First-principles data

Formula & Symmetry & System & Functional & Frequency below which heat is carried (50%) [cm-1] & Frequency below which heat is carried (90%) [cm-1] \\
\hline
elpasolite Cs2NaYF6 & Fm-3m & at 300 K & r²SCAN & 42 & 182 \\
Ba2AgTaO6 & Fm-3m & at 600 K & r²SCAN & 72 & 249 \\
L12 Ni3Ge & Pm-3m & at 600 K & r²SCAN & 129 & 218 \\
tetragonal LaMg₂H₇ & P4₁2₁2 & 300 K & r²SCAN & 62 & 173 \\
orthorhombic Ba₄GaSbO₈ & Cmmm & 300 K & r²SCAN & 53 & 255 \\
rhombohedral Bi₆MnSe₁₀ & R3̄m & 300 K & r2SCAN+rVV10 & 38 & 112 \\
hexagonal LaMg₂ZnP₃ & P6₃/mmc & 300 K & r²SCAN & 61 & 166 \\
Ta2N & P-31m & at 600 K & r²SCAN & 103 & 166 \\
MnPd3O8 & R-3m & at 600 K & r²SCAN & 92 & 239 \\
rhombohedral CaNiF₆ & R3̄ & 300 K & r2SCAN+U & 43 & 235 \\
orthorhombic Y₃RuO₇ & Amm2 & 300 K & r²SCAN & 62 & 279 \\
cubic Mn₃Fe₂Ge₃O₁₂ & Ia3̄d & 300 K & r2SCAN+U & 76 & 357 \\